Simulation summary

With hybrid DFT (HSE06), we obtain for a substitutional titanium impurity at the gallium site in zinc-blende GaAs (charge -1, spin 1, about Td symmetry, nucleus: As with 3 Ga at 2.42 to 2.43 Å and 1 Ti at 2.54 Å, 2.54 Å from the atom with the most spin, mean of 4 alike) (remark: the isotropic part lacks core polarization; in a test radical the isotropic part was over 25% off the all-electron value) a smallest-magnitude principal value of the ⁷⁵As hyperfine tensor of -44.3 MHz, a principal HFCC A(⁷⁵As), intermediate in magnitude of -44.3 MHz and a largest-magnitude principal value of the ⁷⁵As hyperfine tensor of -49.1 MHz.